First-principles data

When a neutral W vacancy (site 2 of 7) in TaW<sub>7</sub>N<sub>8</sub> (space group Pm, no. 6) (32-atom supercell, referenced to the pure elements) is calculated with MACE-MPA-0 (machine-learned potential), the formation enthalpy is -0.41 eV. We ran r2SCAN on a neutral C interstitial in Nb3Ir (space group Pm-3n) (32-atom cell, Nb-rich) and found that its formation enthalpy is 1.92 eV. We ran SevenNet-l3i5 (machine-learned potential) on neutral Si on the Sn site in GeSi<sub>3</sub>C<sub>3</sub>Sn (space group P3m1, no. 156) (32-atom supercell, referenced to the pure elements) and found that its formation enthalpy is -2.50 eV. We ran SevenNet-0 (machine-learned potential) on a neutral O vacancy (site 2 of 3) in Mg<sub>4</sub>ZnO<sub>5</sub> (space group R-3m, no. 166) (40-atom supercell, referenced to the pure elements) and found that its formation enthalpy is 7.43 eV. We ran WC on a neutral Si vacancy (next to 1 Si and 3 Sn) in SnSi<sub>3</sub> (space group R-3m, no. 166) (32-atom host supercell, Sn-rich regime) (remark: doubtful: it includes the strain energy of another functional's geometry) and found that its formation enthalpy is 1.25 eV. When neutral S on the Pd site in a sheet of palladium disulfide (24-atom host supercell, S-rich regime) is calculated with MACE-MPA-0 (machine-learned potential), the formation enthalpy is 1.01 eV. We ran PBE on neutral S on the Se site in Cd<sub>2</sub>SSe (space group P-4m2, no. 115) (biaxially strained by +3% in the (001) plane, supercell of 32 atoms, pure-element chemical potentials) (remark: doubtful: it includes the strain energy of another functional's geometry) and found that its formation enthalpy is -0.21 eV. When a neutral Y vacancy in YPtCu4 (space group F-43m) (24-atom cell, from the pure elements) is calculated with LDA, the formation enthalpy is 4.37 eV. We ran PBE on a neutral H interstitial in NiO (space group R-3m) (28-atom cell, O-rich) (remark: doubtful: it includes the strain energy of another functional's geometry) and found that its formation enthalpy is 2.00 eV. When a neutral Rh vacancy in RhPt (space group R-3m, no. 166) (32-atom host supercell, Rh-rich regime) is calculated with WC (remark: doubtful: it includes the strain energy of another functional's geometry), the formation enthalpy is 1.62 eV. We ran r2SCAN on a neutral O interstitial in silver orthoarsenate (space group P-43n, no. 218) (32-atom supercell, referenced to the pure elements) and found that its formation enthalpy is 1.64 eV. When a neutral Sb vacancy (5-fold site) in BiSbS3 (space group Cm) (30-atom cell, from the pure elements) is calculated with LDA (remark: doubtful: it includes the strain energy of another functional's geometry), the formation enthalpy is 1.94 eV.